{"formula": "bare, unpassivated (110) InP", "case": "F atom (in F5W; bonded to W; F-W 1.90 Å; one of 4 alike) of the adsorbed product of the step WF6 → WF5* + F*, adsorbed at an areal density of 0.68/nm²", "xc": "PBEsol ΔSCF on r²SCAN+rVV10 geometries", "remark": "not checked against measurements; the product may have lower forms; less sure, as electrons probably drifted into a level that the hole pulls down", "F 1s BE shift (reference: F attached to W in WF6 vapor) [eV]": -3.19}
{"formula": "bare, unpassivated (10-10) GaN", "case": "surface Ga atom (bonded to H and 3 N; 0.1 Å above the adsorbate-free surface's top heavy atom; one of 2 alike) beside reacted trisilylamine (split into H7NSi3 (on N) and 2 × H (on Ga)), adsorbed at an areal density of 1.01/nm²", "xc": "r²SCAN ΔSCF on r²SCAN+rVV10 geometries", "remark": "its lab check passed, but had no case like this; its calibration, in a metal, may not carry over; other products may be lower", "E_B(Ga 2p3/2) (adsorbate-free surface E_vac = 0, calibrated to one experimental line) [eV]": 1121.93}
{"formula": "TaN", "sg": "P-6m2", "case": "cleavage on the (10-11) plane, WC-type structure, cut between atomic planes 1.59 Å apart, with Ta outermost on one side and N on the other", "xc": "r2SCAN", "remark": "r2SCAN probably overstates the clean faces' magnetism", "decohesion stress at 1.05 Å opening without atomic relaxation [GPa]": 36.7, "decohesion stress at 1.4 Å opening without atomic relaxation [GPa]": 14.3, "decohesion stress at 1.9 Å opening without atomic relaxation [GPa]": 5.97, "decohesion stress at 2.6 Å opening without atomic relaxation [GPa]": 2.68, "decohesion stress at 3.6 Å opening without atomic relaxation [GPa]": 1.03}
{"formula": "HfH(cyclo[CCHCHCHCH])Cp(NH) adsorbed on Hf/N-terminated HfN(100)", "xc": "rev-vdW-DF2", "remark": "this method missed its lab check", "E_f (vs. Hf(s), CH4(g), NH3(g), H2(g)) [eV]": 5.98}
{"formula": "wurtzite zinc(II) oxide", "sg": "P63mc, no. 186", "case": "substitutional Au on the Zn site, total magnetization (μB): 1 for q = 0, 0 for q = -1", "xc": "DD-r²SCAN", "remark": "such values missed their lab check", "E_em for electron capture at q = 0 (vertical, if radiative) [eV]": 0.42, "vertical photoionisation energy for electron release from charge state -1 [eV]": 2.27, "vertical photoluminescence energy for hole capture at charge -1 [eV]": 1.08, "E_opt (vertical), hole photoionization to the valence band from charge 0 [eV]": 2.93}
{"formula": "Ge4SeS3", "sg": "P-1", "case": "C on S's site, an ordered alloy, on the 2i site with 3 Ge neighbours at a mean 2.43 Å", "xc": "HSE06", "shortest C–Ge separation, defect charge -2 [Å]": 2.02, "Δr(C) from the lattice site, q = -2 [Å]": 0.28}
{"formula": "a free-standing (-111) film of 6 cation layers cut from monoclinic (P21/c) ZrO2", "case": "2×1 cell, bare, doped with 2 Y for Zr and 1 O vacancy per 89 Å² cell, dopants in the outermost cation layer", "xc": "r²SCAN+rVV10", "remark": "not checked against measurements", "layer-resolved mean bond-vector change on doping, cation layer 1 from the dopant side [Å]": 0.26, "layer-resolved mean bond-vector change on doping, cation layer 2 from the dopant side [Å]": 0.07, "layer-resolved mean bond-vector change on doping, cation layer 3 from the dopant side [Å]": 0.02, "layer-resolved mean bond-vector change on doping, cation layer 4 from the dopant side [Å]": 0.01, "layer-resolved mean bond-vector change on doping, cation layer 5 from the dopant side [Å]": 0.00, "layer-resolved mean bond-vector change on doping, cation layer 6 from the dopant side [Å]": 0.00}
{"formula": "2H-tungsten disulphide", "case": "pair made of a W-site vacancy and substitutional N on the S site, 2H polytype, at the measured lattice, charge 0, Cs symmetry, local vibrational mode: the highest of 2", "xc": "RPBE", "harmonic vibrational frequency [cm⁻¹]": 653}
{"formula": "reaction Ir(MeCp)(cod)* → Ir(MeCp)* + cod* on Ir(111) precovered with 0.6 (MeCp) per nm²", "case": "1.61 nm² cell, cod: 1,5-cyclooctadiene", "xc": "optB88-vdW//rev-vdW-DF2", "remark": "the same calculation in rev-vdW-DF2 missed its lab check on clean surfaces' barriers; DFT didn't follow the whole path", "energy barrier for the surface reaction from the adsorbed initial state [eV]": 1.96, "transition-state level on the energy profile, with the gas-phase reactant as zero [eV]": 0.60}
{"formula": "NiI2* dissociation to NiI* and I* on NiSi(010) with mixed Ni/Si termination (indexed with b < a < c)", "xc": "rev-vdW-DF2", "remark": "this method puts whole depositions too far uphill", "ΔE_rxn (species adsorbed separately) [eV]": -0.19}
{"formula": "ZnO:V (P63mc, [V] = 1.2×10²¹ cm⁻³, 2.78% of Zn sites)", "case": "without spin-orbit coupling, periodic arrangement of neutral dopant atoms, undoped bulk r2SCAN cell dimensions", "xc": "r2SCAN", "remark": "not checked against measurements; one dopant per cell can't show mixed charge states", "n/N_D": 1}
{"formula": "freestanding (001)-oriented HfO2 thin film 6 cation layers thick, cut from the ferroelectric orthorhombic Pca2_1 phase", "case": "polar axis [001], 4 H2O added to each side of the 26 Å² surface cell, positive and negative refer to the as-cut polarization", "xc": "one-shot HSE06 on r²SCAN+rVV10 orbitals and geometries", "remark": "not checked against measurements; the film left that phase as it relaxed, and what it became depends on the search; some molecules are loosely bound and turn easily; sensitive to the arrangement of H; the k-mesh can miss a band edge", "ionisation energy at the polarisation's negative face [eV]": 7.39, "EA of the negatively polarized surface [eV]": 2.54}